First-principles data

Ag2SiTe3 [P21/c] / EV93 / electron effective mass 0.56 electron masses
Co2Al5 [P63/mmc], germanium on the aluminum site (Ge_Al) (next to 10 Al and 3 Co), 1/20 substitution / vdW-DF-cx / density of states within about 0.4 eV of the Fermi level 0.289 states/eV per atom
Mg4SeTe3 [R3m], (11-20) surface, 11.2 Å film / HSEsol / theoretical band gap 3.15 eV
TlHF2 [I4/mcm], (100) face, d_slab = 11.7 Å / HSE06 / theoretical band gap 4.93 eV
Ti4SnN2O [P-6m2], (11-20) face, d_slab = 6.1 Å / HISS / work function 3.55 eV
TaPt3S4Se4 [P3m1] / r2SCAN / density of states within about 0.4 eV of the Fermi level 0.201 states/eV per atom
Ag5Al7 [Pm], cadmium on the silver site (Cd_Ag) (site 1 of 4), 1/10 substitution / HSE06 / substitution energy 0.54 eV
Pt3TeS2Se3 [P3m1], neutral selenium-site vacancy (V_Se) (site 1 of 3), periodic cell with 36 atoms / optB88-vdW / density of states within about 0.4 eV of the Fermi level 0.269 states/eV per atom